orthorhombic InGaAl₂Sb₄ (Pmm2, orthorhombic) / vdW-DF-cx / hole eff. mass (directional harmonic avg.): 0.085 m₀
trigonal CsTlZrF₆ (P312, trigonal) / r²SCAN (remark: doubtful) / hole eff. mass (directional harmonic avg.): 6.042 m₀
cubic KBaAs (F4̄3m, cubic) / GGA-PBEsol (remark: doubtful) / hole eff. mass (directional harmonic avg.): 1.141 m₀
Mg2Pb3S4Se (R3m) / r²SCAN / hole eff. mass (directional harmonic avg.): 0.815 m₀